Calculations on the N-Sc pair (N_O–Sc_Zr) in m-zirconium(IV) oxide (charge +1, spin 1/2, on the O site with 3 Zr at a mean 2.09 Å, about C1 symmetry, nucleus: Sc with 6 O at 2.06 to 2.27 Å and 1 N at 2.13 Å, part of the defect, 2.13 Å from the atom with the most spin) with r²SCAN on HSE06 geometries (remark: transition-metal guests' couplings missed their lab check) yield a scandium-45 isotropic hyperfine constant of -9.04 MHz and a ⁴⁵Sc dipolar hyperfine coupling constant T (A∥ = a_iso + 2T) of 1.31 MHz. With DD-PBE0 on HSE06 geometries, we obtain for the Nb-Sc pair (Nb_Hf–Sc_Hf) in monoclinic hafnium(IV) oxide (P21/c) (charge +1, spin 1/2, about C1 symmetry, nucleus: Sc with 7 O at 2.12 to 2.28 Å, part of the defect, 2.19 Å from the atom with the most spin) (remark: transition-metal guests' couplings missed their lab check) a scandium-45 isotropic hyperfine constant of -11.7 MHz and a ⁴⁵Sc dipolar hyperfine coupling constant T (A∥ = a_iso + 2T) of 0.46 MHz. With HSE06, we obtain for Sc on Ga's site next to a vacancy of N in wurtzite GaN (P63mc) (charge +2, spin 1/2, about Cs symmetry, nucleus: Sc with 3 N at 2.02 to 2.05 Å, part of the defect and with the most spin) (remark: transition-metal guests' couplings missed their lab check) a scandium-45 isotropic hyperfine constant of 168 MHz and a ⁴⁵Sc dipolar hyperfine coupling constant T (A∥ = a_iso + 2T) of 19.3 MHz. With r²SCAN on HSE06 geometries, we obtain for the Sc-C pair (Sc_Si–C_i) in 4H-carborundum (4H polytype, charge 0, spin 1/2, on the quasi-cubic site of Si, about Cs symmetry, nucleus: Sc with 6 C at 2.09 to 2.61 Å, part of the defect, 2.34 Å from the atom with the most spin) (remark: transition-metal guests' couplings missed their lab check) a scandium-45 isotropic hyperfine constant of -22.6 MHz and a ⁴⁵Sc dipolar hyperfine coupling constant T (A∥ = a_iso + 2T) of 7.88 MHz. Calculations on Sc on Sn's site in rutile SnO2 (P42/mnm) (charge 0, spin 1/2, about Cs symmetry, nucleus: Sc with 6 O at 2.02 to 2.26 Å, part of the defect, 2.26 Å from the atom with the most spin) with r²SCAN on HSE06 geometries (remark: transition-metal guests' couplings missed their lab check) yield a scandium-45 isotropic hyperfine constant of -12.0 MHz and a ⁴⁵Sc dipolar hyperfine coupling constant T (A∥ = a_iso + 2T) of 0.31 MHz.